TaTlS3(001) surface in Pnma by r2SCAN+rVV10 -> ionization potential (IP) 5.66 eV
Al2PtFe in P4/mmm by r²SCAN -> density ρ 9.35 g/cm3, energy above the lowest-energy combination of other phases 99 meV/atom, E_coh per atom 5.05 eV/atom, Fermi-level density of states 0.27 per eV per atom
Zn2CuCa in Cmcm by r²SCAN -> shear modulus G 26 GPa, Young's modulus (Y) 65 GPa
Cr3V5Ta4 in P-6m2 by r²SCAN -> net magnetization 0.00 μB/atom
Pt7Al3O6 in P3m1, (0001) surface by r²SCAN -> surface energy γ 1.19 J/m²
Rh3VTaMgSb3 in Cm, gap: HSE06, wavelength: 365, period: 100, width: 30, height: 150 by r2SCAN with the gap of HSE06, with independent particles -> 365 nm refractive index (RI) of the film 3.90, extinction coefficient k of the film at 365 nm 2.67
SnZn2GeN4 in I-4 by r2SCANh -> computed smallest valence-to-conduction band separation at the same k-point 1.92 eV, computed band gap including spin-orbit coupling 1.91 eV, density ρ 6.39 g/cm3, energy above the lowest-energy combination of other phases 17 meV/atom
2H-MoS2 by r2SCAN+rVV10 -> largest principal value of the r2SCAN BTE lattice thermal conductivity tensor at 300 K 100.12 W/mK
Be2Si5N8 in P-42m, (103) surface by r²SCAN (remark: may be polar) -> surface energy γ 3.09 J/m²
ThTeSe2 in P2_1/m, carriers: both by HSE06 -> minimum vertical separation between the two highest valence bands near the VBM (HSE06) 0.40 eV, directional contrast between electrons and holes in HSE06 51.8, average effective mass of the heavier carrier (HSE06) 0.89 m_e
Zn3Mg2Lu2Ba3O11 in F-43m by r²SCAN -> heat of formation -2.74 eV/atom
PbTe in Cmcm by rev-vdW-DF2 -> heat of formation -0.34 eV/atom [experimental value: PbTe (cubic, Fm-3m): formation enthalpy -70.8 kJ/mol]
SnPtZr in F-43m by HSE06 -> computed bandgap 1.30 eV
A7 P in R-3m by r²SCAN -> phonon-limited electrical resistivity at 300 K in the lowest-resistivity direction 37.75 μΩ-cm
ThNd7 in Fm-3m by r²SCAN -> logarithmic average phonon frequency ω_log in r2SCAN 7.4 meV, clean-limit London penetration depth (r2SCAN) 72 nm, coherence length ξ of the defect-free superconductor calculated with the r2SCAN functional 40 nm, r2SCAN superconducting gap anisotropy on the Fermi surface 22 %, λ⟨ω²⟩ (r2SCAN) 74 meV²
In3Mg2Li in P4/mmm by PBEsol -> computed bandgap 0.00 eV
IrYH6 in F-43m by HSE06 -> computed bandgap 4.38 eV
W2OsTe4 in P-1, temperature: 600, bands: hse06, carriers: electrons, doping: 19 by AMSET without the carriers' screening of phonons (r2SCAN's bands fitted to HSE06's, with spin-orbit coupling) -> AMSET-predicted Seebeck coefficient α at 600 K for 10¹⁹ cm⁻³ electron doping -377 uV/K, AMSET power factor at 600 K and optimal electron doping 45.6 μW/(cm K²), AMSET power factor at 600 K and optimal electron doping along the most favourable axis 66.9 μW/(cm K²), ratio of the maximum n-type power factor along the best axis to the worst-axis power factor at the same carrier concentration (AMSET, 600 K) 3.2, peak n-type ZT at 600 K with an assumed lattice thermal conductivity 1.68
Nb5As4Se in P-6m2, spin-orbit: if heavy by r²SCAN -> r2SCAN resistivity of a square wire of width 8 nm at 300 K, including any spin-orbit correction 38.1 μΩ-cm
Zn(OH)2·H2O(010) surface in P1 by PBEsol -> surface energy γ 0.30 J/m²
ordered Cd0.25Zn0.75Te in I-42m by an optimally tuned hybrid (PBE-based) -> tuned percentage of short-range HF exchange 34.1 %, Wannier spread Ω of the orbital used for tuning 3.69 Å²
NbNiBiPbO6 in R3 by r2SCAN+U -> heat of formation -1.90 eV/atom
TcMo4SiB2 in Amm2 by r²SCAN -> shear modulus G 130 GPa, Young's modulus (Y) 339 GPa
Pt2PdMnO6 in Cmmm, temperature: 300 by r2SCAN+U (remark: without scattering by spins) -> maximum directional κ_L at 300 K from the r2SCAN+U phonon Boltzmann transport equation 39.39 W/mK, r2SCAN+U BTE mean phonon thermal conductivity at 300 K neglecting phonon-isotope scattering 29.26 W/mK, κ_L along a at 300 K (BTE, r2SCAN+U) 27.08 W/mK, lattice thermal conductivity along the b axis at 300 K (BTE, r2SCAN+U) 19.67 W/mK, c-axis lattice thermal conductivity at 300 K from the Boltzmann transport equation with r2SCAN+U 39.39 W/mK